PET-OMat-S (machine-learned potential) predicts that TaSiC2 (10-10) in P63mc (8.3 Å film) has a surface energy per unit area of 1.42 J/m².
HSE06@PBE gives a (110) film of zinc monoselenide (about 12 Å thick, with O for the outermost Se) an ionisation energy of 5.84 eV.
PBEsol gives a substitutional nitrogen impurity at the carbon site (N_{C}) (next to 4 Nb and 2 Ta) in Ta2NbC3 in I4/mmm (1 in 15) an electronic DOS in a window of about ±0.4 eV centered on the Fermi energy of 0.328 states/eV per atom.
MACE-MPA-0 (machine-learned potential) gives CdSnGe2Te2 in R3m (remark: doubtful: it includes the strain energy of another functional's geometry) a ΔH_f of -0.04 eV atom⁻¹.